Compound & System & Method & Remark & Result \\
\hline
H$_{3}$PO$_{4}$-induced splitting of Ge(OH)$_{3}$-OGe(OH)$_{3}$ (GeO$_{2}$ model cluster) at its Ge–O bond under aqueous conditions & no further explicit waters, etchant at 1 mol/L, associative path & LC-ωPBE-D3(BJ)/SMD//B3LYP-D4 & this method missed its lab check & maximum Gibbs energy rise from the reactants or any minimum to a later transition state at 25 °C 36.2 kJ mol⁻¹; per-bond log10 TST rate (rate in s⁻¹) for 1 M etchant at T = 25 °C 6.4 \\
neutral Si–O bond hydrolysis in Si(OH)F$_{2}$–OSiH$_{3}$ (SiO$_{2}$ cluster model) in water & no further explicit waters, etchant at 1 mol/L, associative path & DLPNO-CCSD(T)/CBS//B3LYP-D4 plus ωB97M-V/SMD solvation & this method missed its lab check & maximum Gibbs energy rise from the reactants or any minimum to a later transition state at 25 °C 131.5 kJ mol⁻¹; log10 of the pseudo-first-order Eyring rate constant per bond in s⁻¹ at 25 °C in pure water -10.2 \\
the aqueous cleavage of the In-N bond of InF2(H2O)-NHIn(OH)2(H2O) (a cluster model of InN) by H2O2 (keeping its O-O bond) & 3 further explicit waters, etchant at 1 mol/L, a path on which the metal first binds the new group & PBE0-D3(BJ)/SMD//B3LYP-D4 & this method missed its lab check; the metal has fewer neighbors than in many solids, so may react far more easily than its film; the metal may hold too few waters; ωB97M-V's barriers on metals are below measured ones; forms with a further bridge, which can be much lower, were left out & maximum Gibbs energy rise from the reactants or any minimum to a later transition state at 25 °C 65.1 kJ mol⁻¹; per-bond log10 TST rate (rate in s⁻¹) for 1 M etchant at T = 25 °C 1.4 \\
attack of water that breaks the Si–Si bond of the SiGe cluster model Si(OH)$_{3}$-Si(SiH$_{3}$)$_{2}$GeH$_{3}$ in the aqueous phase & microsolvated by 3 additional waters, in pure water, associative channel & ωB97M-V/C-PCM//B3LYP-D4 & this method missed its lab check & maximum Gibbs energy rise from the reactants or any minimum to a later transition state at 25 °C 94.1 kJ mol⁻¹; log10 of the pseudo-first-order Eyring rate constant per bond in s⁻¹ at 25 °C in pure water -3.7 \\
the aqueous cleavage of the Sn-O bond of Sn(OH)3-OSi(OH)3 (a cluster model of a silicate of Sn) by HF with H3O⁺ & 3 further explicit waters, etchant at 1 mol/L, its parts already together, a path on which the metal first binds the new group & ωB97M-V/SMD//B3LYP-D4 & this method missed its lab check; the metal has fewer neighbors than in many solids, so may react far more easily than its film; the metal may hold too few waters; ωB97M-V's barriers on metals are below measured ones; forms with a further bridge, which can be much lower, were left out & maximum Gibbs energy rise from the reactants or any minimum to a later transition state at 25 °C 61.7 kJ mol⁻¹; log10 of the reaction rate per bond in 1/s from the Eyring equation at 25 °C with the preassociated etchant complex at 1 M 2.0 \\
the aqueous oxidation of the Ge-Si bond of GeH2(SiH3)-SiH3 (a cluster model of SiGe) by H2O2 & 1 further explicit water, etchant at 1 mol/L, an alternative to the lowest path found, one-step oxidation & PBE0-D3(BJ)/SMD//B3LYP-D4 & this method missed its lab check; ωB97M-V's barriers for Ge and SiGe are far above those from measured etch rates & maximum Gibbs energy rise from the reactants or any minimum to a later transition state at 25 °C 145.6 kJ mol⁻¹ \\
Al-O bond scission by aqueous OH⁻ in Al(OH)$_{2}$(H$_{2}$O)-OSi(OH)$_{3}$ (a model cluster for Al silicate) & 3 more waters included explicitly, 1 mol dm⁻³ etchant, proceeds by hydrolysis & LC-ωPBE-D3(BJ)/SMD//B3LYP-D4 & this method missed its lab check; the metal has fewer neighbors than in many solids, so may react far more easily than its film; the metal may hold too few waters; ωB97M-V's barriers on metals are below measured ones; forms with a further bridge, which can be much lower, were left out & maximum Gibbs energy rise from the reactants or any minimum to a later transition state at 25 °C 54.0 kJ mol⁻¹; per-bond log10 TST rate (rate in s⁻¹) for 1 M etchant at T = 25 °C 3.3 \\
Si-O bond breaking by H$_{2}$PO$_{4}$⁻ in the water-solvated Si(CH$_{3}$)$_{2}$(OH)-OSiH$_{3}$ cluster model of a low-permittivity organosilicate & microsolvated by 3 extra waters, 1 mol/L etchant, associative route & ωB97M-V/C-PCM//B3LYP-D4 & this method missed its lab check & maximum Gibbs energy rise from the reactants or any minimum to a later transition state at 25 °C 107.1 kJ mol⁻¹; per-bond log10 TST rate (rate in s⁻¹) for 1 M etchant at T = 25 °C -6.0 \\
combined attack of HF and H$_{3}$O⁺ on GeH$_{3}$-OH with Ge–O bond breaking in aqueous medium & with 3 extra water molecules treated explicitly, 1 mol L⁻¹ preassembled etchant, via an associative pathway & ωB97M-V/C-PCM//B3LYP-D4 & this method missed its lab check & maximum Gibbs energy rise from the reactants or any minimum to a later transition state at 25 °C 10.9 kJ mol⁻¹; log10 of the reaction rate per bond in 1/s from the Eyring equation at 25 °C with the preassociated etchant complex at 1 M 10.9 \\
O-O-bond-conserving cleavage of the Si-N bond of Si(NH$_{2}$)F$_{2}$-NHSiH$_{3}$ by anionic HO$_{2}$⁻ in water (cluster model of silicon nitride) & explicit solvation by 3 further H2O, 1 mol dm⁻³ etchant, associative mechanism as an alternative to the lowest route found & ωB97M-V/C-PCM//B3LYP-D4 & this method missed its lab check; ωB97M-V's Si-N barriers are far below those from measured etch rates & maximum Gibbs energy rise from the reactants or any minimum to a later transition state at 25 °C 54.5 kJ mol⁻¹ \\
cluster-model (Si10, H-capped, (100)-like) edge SiHF-Si bond under oxidation by H$_{2}$O$_{2}$ with F⁻ in aqueous solution & 1 mol dm⁻³ preassociated etchant, 3 further water molecules treated explicitly, oxidation in more than one elementary step & ωB97M-V/SMD//B3LYP-D4 & this method missed its lab check; B3LYP-D4 and ωB97M-V disagree, so the saddle may be misplaced & ΔG‡ at 25 °C (maximum rise in G from the reactants or any prior on- or off-path minimum) 69.9 kJ mol⁻¹; log10 of the reaction rate per bond in 1/s from the Eyring equation at 25 °C with the preassociated etchant complex at 1 M 0.5 \\
the aqueous cleavage of the Si-O bond of Si(OSiH3)F2-OSiH3 (a cluster model of SiO2) by HF2⁻ & 2 further explicit waters, etchant at 1 mol/L, associative path & PBE0-D3(BJ)/SMD//B3LYP-D4 & this method missed its lab check & maximum Gibbs energy rise from the reactants or any minimum to a later transition state at 25 °C 40.1 kJ mol⁻¹; per-bond log10 TST rate (rate in s⁻¹) for 1 M etchant at T = 25 °C 5.8 \\
OH⁻-mediated Al–O bond scission in the Al$_{2}$O$_{3}$ model cluster AlF$_{2}$(H$_{2}$O)-OAl(OH)$_{2}$(H$_{2}$O) in water & 3 more waters included explicitly, 1 mol dm⁻³ etchant, proceeds by hydrolysis & ωB97M-V/SMD//B3LYP-D4 & this method missed its lab check; the metal has fewer neighbors than in many solids, so may react far more easily than its film; the metal may hold too few waters; ωB97M-V's barriers on metals are below measured ones; forms with a further bridge, which can be much lower, were left out & maximum Gibbs energy rise from the reactants or any minimum to a later transition state at 25 °C 23.3 kJ mol⁻¹; per-bond log10 TST rate (rate in s⁻¹) for 1 M etchant at T = 25 °C 8.7 \\
aqueous-phase H$_{3}$PO$_{4}$ attack that cleaves the Zr–O bond of the Zr-silicate model cluster Zr(OSiH$_{3}$)$_{2}$(OH)-OSiH$_{3}$ & 1 M etchant, 3 extra explicit solvent waters, competing path to the lowest found, bond from metal to incoming group forms first & ωB97M-V/SMD//B3LYP-D4 & this method missed its lab check; rough, as a constrained structure stands in for a saddle; the metal has fewer neighbors than in many solids, so may react far more easily than its film; the metal may hold too few waters; ωB97M-V's barriers on metals are below measured ones; forms with a further bridge, which can be much lower, were left out & maximum Gibbs energy rise from the reactants or any minimum to a later transition state at 25 °C 52.1 kJ mol⁻¹ \\
the aqueous cleavage of the Si-Si bond of Si(SiH3)F2-SiH3 (a cluster model of silicon) by water & 4 further explicit waters, in pure water, associative path & r²SCAN-D4/SMD//B3LYP-D4 & this method missed its lab check & maximum Gibbs energy rise from the reactants or any minimum to a later transition state at 25 °C 68.7 kJ mol⁻¹; log10 of the pseudo-first-order Eyring rate constant per bond in s⁻¹ at 25 °C in pure water 0.8 \\
the aqueous cleavage of the Si-N bond of SiF3-N(SiH3)2 (a cluster model of silicon nitride) by H3PO4 & no further explicit waters, etchant at 1 mol/L, associative path & r²SCAN-D4/SMD//B3LYP-D4 & this method missed its lab check; ωB97M-V's Si-N barriers are far below those from measured etch rates & maximum Gibbs energy rise from the reactants or any minimum to a later transition state at 25 °C 34.3 kJ mol⁻¹; per-bond log10 TST rate (rate in s⁻¹) for 1 M etchant at T = 25 °C 6.8 \\